TiWS2Se2 (P-3m1) by HSE06+D3(BJ) => near-Fermi-level density of states (DOS, window half-width ≈ 0.4 eV) 0.145 states/eV per atom
In2SnSe (Amm2) by DFT (PBEsol) (remark: doubtful) => near-Fermi-level density of states (DOS, window half-width ≈ 0.4 eV) 0.269 states/eV per atom
IrRh3Pt12 (Imm2), using the IrRh3Al12 cell parameters by DFT (PBEsol) => near-Fermi-level density of states (DOS, window half-width ≈ 0.4 eV) 1.468 states/eV per atom
Y2C3 (I-43d), +1.6% strain applied along the [001] axis by DFT (PBEsol) => near-Fermi-level density of states (DOS, window half-width ≈ 0.4 eV) 0.358 states/eV per atom, E_strain 2.116 meV/atom, uniaxial stress (tension positive) 3.776 GPa
Mn4Co8ZnIn3 (Pm-3m) by HISS => near-Fermi-level density of states (DOS, window half-width ≈ 0.4 eV) 0.260 states/eV per atom, spin polarization ratio near the Fermi energy -20.36 %, largest single-site spin moment (m_max) 4.083 μB
NbTa3C2 (C2/m), -1.5% biaxial strain in the (001) plane by DFT (PBEsol) => near-Fermi-level density of states (DOS, window half-width ≈ 0.4 eV) 0.332 states/eV per atom, E_strain 10.41 meV/atom, mean in-plane stress σ∥ (positive = tensile) -8.004 GPa
W2V2S5Te3 (Pm), (100)-plane biaxial strain: -0.75% by rev-vdW-DF2 => near-Fermi-level density of states (DOS, window half-width ≈ 0.4 eV) 0.577 states/eV per atom, E_strain 0.821 meV/atom, mean in-plane stress σ∥ (positive = tensile) -0.753 GPa
La3Cu2O7 (I4/mmm), using the La3Pd2O7 cell parameters by DFT (PBEsol) => near-Fermi-level density of states (DOS, window half-width ≈ 0.4 eV) 0.214 states/eV per atom
MgSc5Mn3Ni3 (Imm2) by DFT (PBEsol) => near-Fermi-level density of states (DOS, window half-width ≈ 0.4 eV) 1.257 states/eV per atom, spin polarization ratio near the Fermi energy -51.38 %, largest single-site spin moment (m_max) 2.976 μB
HfCo4Ge6 (I-42m), +0.5% strain applied along the [110] axis by vdW-DF2 => near-Fermi-level density of states (DOS, window half-width ≈ 0.4 eV) 0.525 states/eV per atom
MnCo2Fe9 (P4/mmm) by DFT (PBEsol) (remark: doubtful) => near-Fermi-level density of states (DOS, window half-width ≈ 0.4 eV) 1.324 states/eV per atom, spin polarization ratio near the Fermi energy -6.66 %, Hill shear modulus 149.6 GPa, E_Hill 365.6 GPa, second-order elastic constant C11 341.2 GPa, second-order elastic constant C12 171.6 GPa
V3Cr4 (R-3), +1% uniaxial strain along [0001] by DFT (PBEsol) => near-Fermi-level density of states (DOS, window half-width ≈ 0.4 eV) 0.856 states/eV per atom, E_strain 0.562 meV/atom, uniaxial stress (tension positive) 1.458 GPa